First-principles data

## α-quartz SiO$_{2}$(10-10) with 7.6 vicinal silanols per nm², etch step (*O)2SiF2 + Cl2(g) → (*O)SiClF2 + *OCl (Cl2 breaking the Si-O back bond; once the site has reacted with 1 HF), 1.31 nm² cell
HSE06-D3(BJ)//r2SCAN+rVV10 with a ωB97M-V cluster correction results
remark: not checked against measurements
adsorption energy E$_{ads}$ before reaction (negative = exothermic): -0.32 eV
ΔE (separated reactants → product): 2.14 eV